Simulation summary

* rhombohedral NbAlCSi (R3m), neutral Al_Si center, 28-atom cell, from the pure elements: PET-OMAD-S (machine-learned potential) defect formation energy 0.22 eV
* rhombohedral Sb2Se2Te (R3m), neutral V_Te center, under +3% of biaxial strain in the (0001) plane, 35-atom cell, from the pure elements: PBE+D3(BJ) (remark: doubtful) defect formation energy 1.66 eV